Simulation summary

r2SCAN meta-GGA gives an In atom (bonded to 6 O; 2.98 Å from the defect) at interstitial H (charge +1; as a hydroxyl; nearest metals In at 2.5 Å, In at 2.5 Å, In at 2.8 Å, In at 3.0 Å and In at 3.3 Å) in amorphous In-Ga-Zn-O (In:Ga:Zn = 4:1:1) (remark: not checked against measurements; a learned potential made the glass; without the cell's charged background, about 0.2 eV higher per unit of positive charge; with the core hole its sign may differ) an initial-state In 1s core-level binding energy shift relative to the In average in the defect-free film of -0.65 eV and an initial-state indium 1s core-electron binding energy minus that of the same atom without the defect of 0.00 eV. r2SCAN meta-GGA predicts that an In atom (bonded to 5 O and 1 H; to 5 O without the defect; 2.05 Å from the defect) at an O vacancy holding one H (charge +1; as H on metal; the missing O was bonded to 2 In and 2 Zn; nearest metals In at 1.8 Å, In at 2.1 Å, Zn at 2.4 Å, Zn at 2.7 Å and Zn at 2.9 Å) in amorphous In-Ga-Zn-O (In:Ga:Zn = 5:1:6) (remark: not checked against measurements; a learned potential made the glass; includes a lasting rearrangement of the glass; without the cell's charged background, about 0.2 eV higher per unit of positive charge; with the core hole its sign may differ) has an initial-state In 1s core-level binding energy shift relative to the In average in the defect-free film of 0.50 eV and an initial-state indium 1s core-electron binding energy minus that of the same atom without the defect of 0.34 eV.